I-4 Ni3P(110) on R-3m RbHoS2(10-14) | r2SCAN+rVV10 (remark: this method failed a lab check: work of separation) | interface separation energy: 0.96 J m⁻²
Mo-terminated MoB2(0001)/Au(111) interface | r2SCAN+rVV10 | work of interfacial separation per unit area: 4.02 J m⁻² | angle of contact: 0 deg | interfacial distance: 2.19 Å
AlB2-type YSi2(10-10)/PdCoO2(01-15) stack | r2SCAN+rVV10 | interface separation energy: 3.29 J m⁻² | shortest interatomic distance across the interface: 1.68 Å | work function difference (YSi2 minus PdCoO2): 0.28 eV
IrO2(110)/GeSb2Te4(0001) stack | r2SCAN+rVV10 (remark: this method failed a lab check: work of separation) | interface separation energy: 0.89 J m⁻²
baddeleyite-structured HfO2(−111)/Os(0001) interface | r2SCAN+rVV10 (remark: this method failed a lab check: a work of adhesion's change between two substrates) | work of interfacial separation per unit area: 1.70 J m⁻² | adhesion energy Wad (capped at twice the metal's surface energy): 1.70 J m⁻² | angle of contact: 122 deg
VB(101)/La(111) interface | r2SCAN+rVV10 | work of interfacial separation per unit area: 2.90 J m⁻² | adhesion energy Wad (capped at twice the metal's surface energy): 1.70 J m⁻² | angle of contact: 0 deg | interfacial distance: 2.08 Å
VP(10-10)/Mo3Te4(10-11) stack | r2SCAN+rVV10 | interface separation energy: 1.00 J m⁻² | shortest interatomic distance across the interface: 2.45 Å | work function difference (VP minus Mo3Te4): -0.21 eV
Ge2As2Te5(0001)/WS2(0001) stack | r2SCAN+rVV10 | interface separation energy: 0.28 J m⁻² | shortest interatomic distance across the interface: 3.55 Å | interface dipole: -0.05 eV
Ag3PO4(110)/SiC(110) [F-43m] stack | r2SCAN+rVV10 | interface separation energy: 2.36 J m⁻² | shortest interatomic distance across the interface: 1.70 Å | interface dipole: -0.89 eV
FePt(001)/PbS(100) stack | r2SCAN+rVV10 (remark: this method failed a lab check: work of separation) | interface separation energy: 2.07 J m⁻²
AgTaF6(110)/SrTiO3(110) stack | r2SCAN+rVV10 | interface separation energy: 1.32 J m⁻² | shortest interatomic distance across the interface: 1.86 Å | interface dipole: 1.06 eV
ZrW2(111)/HfW2(111) stack | r2SCAN+rVV10 | interface separation energy: 7.38 J m⁻² | shortest interatomic distance across the interface: 2.67 Å | work function difference (ZrW2 minus HfW2): 1.37 eV
LaBr3(10-10)/InSe(0001) [P6_3/mmc] stack | r2SCAN+rVV10 | interface separation energy: 0.13 J m⁻² | shortest interatomic distance across the interface: 3.45 Å | interface dipole: 0.04 eV
C2/c LaNbO4(010) on I41/amd TbPO4(110) | r2SCAN+rVV10 | interface separation energy: 1.15 J m⁻² | shortest interatomic distance across the interface: 2.23 Å | interface dipole: -0.93 eV
HfRu(110)/SrAu2O4(112) stack | r2SCAN+rVV10 (remark: this method failed a lab check: work of separation) | interface separation energy: 5.92 J m⁻²
LaCu2(10-10)/tetragonal GeO2(100) stack | r2SCAN+rVV10 (remark: this method failed a lab check: work of separation) | interface separation energy: 2.44 J m⁻²
LaOCl(001)/Sn(100) interface | r2SCAN+rVV10 (remark: this method failed a lab check: a work of adhesion's change between two substrates) | work of interfacial separation per unit area: 0.30 J m⁻² | adhesion energy Wad (capped at twice the metal's surface energy): 0.30 J m⁻² | angle of contact: 120 deg
Sn-terminated Zr2SnC(0001)/Bi(0001) interface | r2SCAN+rVV10 | work of interfacial separation per unit area: 0.75 J m⁻² | adhesion energy Wad (capped at twice the metal's surface energy): 0.62 J m⁻² | angle of contact: 0 deg | interfacial distance: 2.80 Å
Ti(10-11)/AlGaN2(010) [wurtzite (10-10)] stack | r2SCAN+rVV10 (remark: this method failed a lab check: work of separation) | interface separation energy: 3.69 J m⁻²
P42/nmc HgI2(001) on P-4m2 InGaSb2(001) [zincblende (100)] | r2SCAN+rVV10 | interface separation energy: 0.35 J m⁻² | shortest interatomic distance across the interface: 3.26 Å | interface dipole: 0.22 eV
Zr2Ni(110)/hexagonal BN(0001) stack | r2SCAN+rVV10 (remark: this method failed a lab check: work of separation) | interface separation energy: 0.69 J m⁻²
Cu3Al(100)/Ho2O2Se(0001) stack | r2SCAN+rVV10 (remark: this method failed a lab check: work of separation) | interface separation energy: 1.05 J m⁻²
trigonal GeO2(10-10)/TiO2(101) [I4_1/amd] stack | r2SCAN+rVV10 | interface separation energy: 1.86 J m⁻² | shortest interatomic distance across the interface: 1.77 Å | interface dipole: -0.24 eV
GeS(100)/GeSb2Te4(0001) stack | r2SCAN+rVV10 | interface separation energy: 0.34 J m⁻² | shortest interatomic distance across the interface: 3.61 Å | interface dipole: 0.01 eV
Pm-3n Nb3Sn(110) on Pn-3m SiC2N4(110) | r2SCAN+rVV10 (remark: this method failed a lab check: work of separation) | interface separation energy: 0.85 J m⁻²
ScS(100)/orthorhombic BaTiO3(100) stack | r2SCAN+rVV10 (remark: this method failed a lab check: work of separation) | interface separation energy: 1.54 J m⁻²
DyH2(111)/RbLaO2(0001) stack | r2SCAN+rVV10 (remark: this method failed a lab check: work of separation) | interface separation energy: 0.19 J m⁻²
Co2Si(001)/ScAlN2(100) [wurtzite (11-20)] stack | r2SCAN+rVV10 (remark: this method failed a lab check: work of separation) | interface separation energy: 2.04 J m⁻²
BaO(100)/InN(10-10) stack | r2SCAN+rVV10 | interface separation energy: 1.06 J m⁻² | shortest interatomic distance across the interface: 2.18 Å | interface dipole: -2.70 eV
MoSi2(001)/4H SiC(10-10) stack | r2SCAN+rVV10 (remark: this method failed a lab check: work of separation) | interface separation energy: 3.51 J m⁻²
ScN(100)/CaI2(0001) stack | r2SCAN+rVV10 | interface separation energy: 0.26 J m⁻² | shortest interatomic distance across the interface: 3.43 Å | interface dipole: 0.27 eV
cubic BN(100)/Ba2MgWO6(100) stack | r2SCAN+rVV10 | interface separation energy: 2.38 J m⁻² | shortest interatomic distance across the interface: 1.36 Å | interface dipole: 1.00 eV